DFT results

ωB97M-V//ωB97X-D3(BJ) gives the gas-phase reaction e + CHF2CF2 → C2F4 + H⁺ + 2e (parent molecule: 1,1,2,2-tetrafluoroethyl radical) (remark: not checked against measurements) an Eth (thermochemical, 0 K) of 15.53 eV. r2SCAN + harmonic transition-state theory predicts that F hopping between interstitial positions in NTi in Fm-3m (under 1 bar each of HF and H2, as if the solution stayed dilute and no compound formed) (remark: not checked against measurements) has a log₁₀[Φ/(atoms m⁻¹ s⁻¹)] at 100 °C of -66.6, a log₁₀[Φ/(atoms m⁻¹ s⁻¹)] at 400 °C of -29.0 and a log₁₀[Φ/(atoms m⁻¹ s⁻¹)] at 800 °C of -11.4. HSE06 on r2SCAN+rVV10 geometries predicts that wz-Al0.75Sc0.25N with Zr and compensating vacancies on 6.25% and 2.08% of the cation lattice sites, respectively (stress-free, one quasi-random Al32Sc12Zr3N48 cell) (remark: this method missed its lab check) has a computed bandgap (counting any defect levels) of 3.6 eV. RPBE gives Zn on Co's site in hcp Co in P63/mmc a solute local moment of -0.1 Bohr magnetons and a change in total magnetic moment due to the defect of -2.4 Bohr magnetons. optB88-vdW//rev-vdW-DF2 gives the O-transfer step from adsorbed MoOCl to the Mo(110) surface, MoOCl* → MoCl* + O* (remark: the same calculation in rev-vdW-DF2 missed its lab check) a transition-state energy relative to the adsorbed reactant of 0.48 eV. r2SCAN+rVV10 gives the band of the symmetric N-H stretch of weakly hydrogen-bonded NH2 bonded to Si (the higher in wavenumber of 2 such; 2 modes per cell) at the reacting site before the step N-H* + Hf(NEtMe)4 → N-Hf(NEtMe)3* + HNEtMe on (101) facet of SiO2 (α-cristobalite) terminated by NH2 at an areal density of 4.9 nm⁻² (1.6 nm² cell) (remark: not checked against measurements; one of several forms of this termination) an infrared intensity per cell for polarization perpendicular to the surface of 1.5 km/mol. B3LYP-D4/C-PCM with no outer waters predicts that Zn(HS)(H2O)4⁺ (aq) (distorted trigonal bipyramidal, singlet; ligand, in any protonation state: sulfide) has a bond length from Zn to HS of 2.279 Å, a shortest zinc–water bond length of 2.091 Å and a max. zinc–water bond length r(Zn–Ow) of 2.204 Å. harmonic transition-state theory on optB88-vdW//rev-vdW-DF2 predicts that the elementary step CH3C(C)CH* → CH3CCH* + C* on CoAl(110) with mixed Al/Co termination (remark: the same calculation in rev-vdW-DF2 missed its lab check on barriers) has a log10(kf/s⁻¹) at 200 °C of 5.3, a log10(kf/s⁻¹) at 300 °C of 6.6, a log10(kf/s⁻¹) at 400 °C of 7.5 and a log10 kb (s⁻¹ per site, unit coverages) at 300 °C of 2.5. r2SCAN+rVV10 gives NH3/graphene (one molecule, free-standing sheet, one C6 ring missing, 6 rim C replaced by N) (at the transition state for passing through) a distance between the center of mass and the sheet midplane of 0.03 Å, an in-plane separation between the molecular center of mass (COM) and the center of the defect of 0.00 Å, an acute angle between the line from the molecule's N to the mean of its H and the sheet's normal of 0 degrees, a Bader charge q of the molecule of 0.18 e, a minimum distance between H of the molecule and N of the sheet of 1.86 Å and a longest N-H bond length in the molecule of 1.003 Å. rev-vdW-DF2//r2SCAN+rVV10 predicts that HBr on the pristine bixbyite Y2O3 (111) surface (coverage 0.52 per nm², intact) (remark: not checked against measurements; at best metastable, as a reacted form is lower in r2SCAN+rVV10) has an adsorption energy (negative if bound) of -0.45 eV. r2SCAN+rVV10 gives platinum (111) surface, bare before adsorption, with 1.2 × 10¹⁴ O atoms/cm² adsorbed (0.80 nm² cell) (remark: r2SCAN+rVV10's magnetism here may be an artefact) a mean Bader charge on adsorbed O coordinated to 3 Pt at the fcc site of -0.75 e and an average d(O–Pt) (added O at fcc site, bound to 3 Pt) of 2.022 Å. HSE06-D3//r2SCAN+rVV10 gives N2H4 adsorbed on hydroxylated rutile SnO2(110), with 4.7 terminal OH and 4.7 bridging OH per nm² (coverage 0.78 per nm², intact) (remark: not checked against measurements; depends on the slab's thickness) an adsorption energy (negative if bound) of -0.70 eV. r2SCAN+rVV10 predicts that the etch step (*N)2(*NH)Si(NH2) + HCl(g) → (*N)2(*NH)SiCl + NH3(g) (HCl replacing NH2) on β-Si3N4(0001) terminated with 6.0 NH2/nm² and 6.0 NH/nm² (1.50 nm² cell) (remark: the saddle covers only a later part of the step) has a Si-Cl separation at the saddle point (bond formed in the reaction) of 2.31 Å, a N-H separation at the saddle point (bond formed in the reaction) of 1.01 Å, a Cl-H separation at the saddle point (bond broken in the reaction) of 2.69 Å, a Si-N separation at the saddle point (bond broken in the reaction) of 2.70 Å and a lower bound for the TS imaginary mode (magnitude) of 212 cm⁻¹. r2SCAN+rVV10//rev-vdW-DF2 predicts that the reaction SiH3N(CH3)2* → N(CH3)2* + SiH3* on Si-terminated C49-TiSi2(021) (axes a < c < b) (remark: the same calculation in rev-vdW-DF2 missed its lab check; the surface itself rearranges; the barrier may be too low, as DFT didn't follow the whole path) has a transition-state energy relative to the adsorbed reactant of 0.58 eV and an energy of the activated complex relative to the reactant in the gas phase of -0.79 eV. ωB97M-V//ωB97X-D3(BJ) predicts that the gas-phase dissociative ionization e⁻ + CpH → C5H5⁺ (SMILES [C]1=CCC=C1) + H + 2 e⁻ (parent molecule: cyclopentadiene) has an Eth (thermochemical, 0 K) of 12.95 eV. HSE06 gives a Si atom (bonded to 3 Si at 2.35 to 2.39 Å; 3.7 Å from the defect's centre; 8.9 Å into the Si from the interface) at a Si vacancy (charge -2; 8.8 Å into the Si from the interface) in a stack of structural model 3 of SiO2 on (001)-oriented Si (remark: one small model of the interface; the carrier is trapped on other atoms nearby) a ground-state intrinsic atomic orbital charge q_IAO of Si of -0.25 e. rev-vdW-DF2 gives Al(CH3CH(CH2)CH3)2Cp adsorbed on Al-terminated γ-TiAl(110) (remark: some starts fell apart, so it may be short-lived) a ΔE_ZPE,ads of 0.01 eV, a net charge of the adsorbed species by Bader analysis of -0.69 e, a ΔΦ_ads at an area of 1.83 nm² per adsorbate of -0.37 eV and a harmonic ν_max of the adsorbate of 3139 cm⁻¹. rev-vdW-DF2 gives the reaction Ni(PF3)4(g) + 6 SiH2I2(g) → NiSi2(s) + 4 SiHI3(g) + 4 PF3(g) + 4 H2(g) (remark: this method missed its lab check, putting depositions too far uphill) a reaction energy (electronic) of 0.42 eV, a reaction free energy at 200 °C with each gas at 1 bar of -2.89 eV, a reaction free energy at 300 °C with each gas at 1 bar of -3.50 eV and a reaction free energy at 400 °C with each gas at 1 bar of -4.11 eV. HSE06 ΔSCF on r2SCAN geometries gives C on O's site in alpha-Al2O3 in R-3c (charge +2, atom: O with 1 C at 1.60 Å and 3 Al at 1.91 to 1.98 Å, 1.6 Å from the defect) (remark: such values missed their lab check) a change in oxygen 1s binding energy from its perfect-crystal value of 2.21 eV. r2SCAN predicts that Zn on Nb's site next to a vacancy of Nb in Nb in Im-3m (in the lowest form on its migration path) (remark: the same calculation in PBEsol missed its lab check) has a defect relaxation volume of -11.9 Å^3. r2SCAN gives an O atom (neighbours Zn at 1.90 Å (which has 4 O), Zn at 1.96 Å (4 O), In at 2.18 Å (5 O), In at 2.44 Å (6 O); 1.56 Å from the defect) at an O vacancy (charge +2; the missing O was bonded to 3 In and 2 Zn; nearest metals In at 2.0 Å, In at 2.4 Å, Zn at 2.5 Å, Zn at 2.7 Å and In at 2.7 Å) in a-InZnO (In:Zn = 1:1) (remark: such values missed their lab check; a learned potential made the glass) a ¹⁷O quadrupolar coupling constant C_Q of 1.44 MHz and an asymmetry ηQ of the quadrupole coupling tensor of 0.49. r2SCAN+rVV10 predicts that BH3 adsorbed on the clean W(110) surface (coverage 0.88 per nm², intact) has a net charge of the adsorbed species by Bader partitioning of -0.80 e and an adsorption-induced work function change of -0.13 eV. rev-vdW-DF2 predicts that CpH on the Al/Rh-terminated RhAl(110) surface (remark: this method missed its lab check on binding energies) has a ΔG of adsorption at 200 °C and a pressure of 10 Pa, harmonic adsorbate model of -0.29 eV, a ΔG of adsorption at 300 °C and a pressure of 10 Pa, harmonic adsorbate model of -0.01 eV and a ΔG of adsorption at 400 °C and a pressure of 10 Pa, harmonic adsorbate model of 0.27 eV. HSE06 predicts that the W interstitial in molybdenite (MoS2) in P63/mmc (remark: a lower state may be missing; spin-orbit coupling matters here, and is left out; less sure for a partly filled d or f shell; this method missed its lab check) has a (+3/+2) CTL above the VBM of 0.39 eV and a (+3/+2) CTL below the CBM of 1.06 eV.